Simulation summary

| compound | space group | method | result |
|---|---|---|---|
| Ni4CuAgAl6 | C2/m | LDA | D(E) averaged from about 0.4 eV below to about 0.4 eV above EF 0.285 states/eV per atom |
| Pt2TaSe2S3Te | Cm, no. 8 | r2SCAN+D3(BJ)-ATM | D(E) averaged from about 0.4 eV below to about 0.4 eV above EF 0.249 states/eV per atom; mixing energy relative to TaPt2Se5Te and TaPt2S5Te in the Cm structure -29.67 meV atom⁻¹ |